DFT results

Task: estimate the DFT-LDA result for polar o-phase Hf0.5Zr0.5O2 (Pca21, No. 29) with S at an anion-site fraction of 6.25% (cell relaxed to zero stress, single Hf16Zr16O60S4 SQS, all units switched together through Pbcm, oxygen penetrating the cation planes) (remark: the same calculation in r2SCAN+rVV10 missed its lab check; real films switch at far lower fields).
Answer: forward-switching intrinsic Ec, from the steepest gradient of the energy–polarization path 9.3 MV/cm and intrinsic coercive field from max. dE/dP along the path, backward switching 9.3 MV/cm

Task: estimate the DFT-LDA result for La,V-codoped polar orthorhombic ZrO2 (Pca2₁) with 3.12% La and 3.12% V on the cation sites (stress-free, one SQS (Zr30LaVO64), homogeneous switching, polar layers become spacers and spacers become polar) (remark: the same calculation in r2SCAN+rVV10 missed its lab check; real films switch at far lower fields).
Answer: forward-switching intrinsic Ec, from the steepest gradient of the energy–polarization path 6.6 MV/cm and intrinsic coercive field from max. dE/dP along the path, backward switching 7.5 MV/cm

Q: What does r2SCAN meta-GGA give for o-Hf0.5Zr0.5O2 (Pca2₁, polar) with 1.56% of O sites vacant and uncompensated ((111) thin film, in-plane biaxial strain -2%, one Hf16Zr16O63 quasirandom supercell, homogeneous ferroelectric switching along the Pbcm path in which O²⁻ penetrates the cation planes) (remark: the same calculation in r2SCAN+rVV10 missed its lab check; real films switch at far lower fields)?
A: The forward-switching intrinsic Ec, from the steepest gradient of the energy–polarization path is 16.4 MV/cm and the intrinsic coercive field from max. dE/dP along the path, backward switching is 15.9 MV/cm.

Task: estimate the r2SCAN+rVV10 result for polar orthorhombic (Pca21) Hf0.5Zr0.5O2 with Sr on 3.12% of the cation sites and compensating vacancies on 1.56% of the O sites (Zr16Hf15SrO63 SQS (one configuration), (111) film strained biaxially by 0%, collective polarization reversal, o-t-o path) (remark: this method missed its lab check; real films switch at far lower fields).
Answer: forward-switching intrinsic Ec, from the steepest gradient of the energy–polarization path 10.9 MV/cm and intrinsic coercive field from max. dE/dP along the path, backward switching 8.4 MV/cm

Task: estimate the r2SCAN meta-GGA result for wurtzite GaN with 16.7% Zn and 16.7% Si on the cation sublattice ((0001) film with εxx = εyy = 0% in the film plane, one Ga32Zn8Si8N48 SQS supercell, all dipoles reversed together via the layered hexagonal structure) (remark: the same calculation in r2SCAN+rVV10 missed its lab check; real films switch at far lower fields).
Answer: forward-switching intrinsic Ec, from the steepest gradient of the energy–polarization path 46.0 MV/cm and intrinsic coercive field from max. dE/dP along the path, backward switching 46.7 MV/cm

Task: estimate the GGA-PBEsol result for La,F-codoped polar orthorhombic ZrO2 (Pca2₁) with La on 6.25% of cation sites and F on 3.12% of anion sites (stress-free, one SQS (Zr30La2O62F2), homogeneous switching, polar layers become spacers and spacers become polar) (remark: the same calculation in r2SCAN+rVV10 missed its lab check; real films switch at far lower fields).
Answer: forward-switching intrinsic Ec, from the steepest gradient of the energy–polarization path 8.7 MV/cm and intrinsic coercive field from max. dE/dP along the path, backward switching 4.3 MV/cm

Q: What does GGA-PBEsol give for Al,W-codoped polar orthorhombic Hf0.5Zr0.5O2 (Pca2₁) with 12.5% Al and 6.25% W on the cation sites (stress-free, one SQS (Hf13Zr13Al4W2O64), homogeneous switching, polar layers become spacers and spacers become polar) (remark: the same calculation in r2SCAN+rVV10 missed its lab check; another path to the same state is lower; real films switch at far lower fields)?
A: The forward-switching intrinsic Ec, from the steepest gradient of the energy–polarization path is 4.8 MV/cm and the intrinsic coercive field from max. dE/dP along the path, backward switching is 7.8 MV/cm.

Task: estimate the GGA-PBEsol result for polar orthorhombic (Pca21) HfO2 with Sr on 3.12% of the cation sites and Ta on 6.25% of the cation sites (stress-free, one quasi-random Hf29Ta2SrO64 cell, uniform polarization reversal with oxygen crossing the cation planes, through Pbcm) (remark: the same calculation in r2SCAN+rVV10 missed its lab check; real films switch at far lower fields).
Answer: forward-switching intrinsic Ec, from the steepest gradient of the energy–polarization path 18.9 MV/cm and intrinsic coercive field from max. dE/dP along the path, backward switching 19.8 MV/cm